DFT results

O7SnTiY2 (No. 74) / DFT (r2SCAN) / electron effective mass along the b axis: 1.8 m_0 / effective electron mass in the a direction: 2.2 m_0 / me* along c: 3.2 m_0
Br7Cs4Np (No. 12) / r2SCAN+rVV10 / electron effective mass along the b axis: 3.3 m_0
Cl2Cu2ITl (No. 11) / r2SCAN+rVV10 / me* (3° from [10−1]): 0.37 m_0 / electron effective mass along the b axis: 0.47 m_0 / me* (3° from [101]): 0.65 m_0
CaIrO6Te (No. 163) / DFT (r2SCAN) / me* (∥ ab): 7.1 m_0
Br6Cs3InRb2 (No. 12) / r2SCAN+rVV10 / electron effective mass along the b axis: 0.39 m_0 / me* along c: 0.60 m_0
C9H14ClNO4 (No. 2) / r2SCAN+rVV10 / electron effective mass at 6° from the a axis: 3.6 m_0 / electron effective mass at 2° from the b axis: 5.5 m_0
ordered Hg0.5Cd0.5Se (No. 31) / r2SCAN+rVV10 / effective electron mass in the a direction: 0.027 m_0 / electron effective mass along the b axis: 0.030 m_0 / me* along c: 0.030 m_0
Br3InRb2 (No. 15) / r2SCAN+rVV10 / electron effective mass at 7° from the c axis: 0.46 m_0 / electron effective mass m* along a direction tilted 7° from the reciprocal axis a*: 1.4 m_0 / electron effective mass along the b axis: 2.8 m_0
AlGe2NaO6 (No. 15) / DFT (r2SCAN) / electron effective mass at 8° from the c axis: 0.39 m_0 / electron effective mass m* along a direction tilted 8° from the reciprocal axis a*: 0.45 m_0 / electron effective mass along the b axis: 0.47 m_0
MgNb2O9Ra3 (No. 164) / DFT (r2SCAN) / me* (∥ ab): 1.0 m_0 / me* along c: 1.6 m_0
NaCaPS4 (P21/m) / DFT (r2SCAN) / electron effective mass along the b axis: 0.56 m_0 / effective electron mass m*e (∥ [10−1]): 0.91 m_0 / me* (12° from [101]): 2.6 m_0
IK5O6 (No. 12) / DFT (r2SCAN) / electron effective mass at 11° from the normal to the ab plane: 0.48 m_0 / electron effective mass at 11° from the a axis: 0.57 m_0 / electron effective mass along the b axis: 0.58 m_0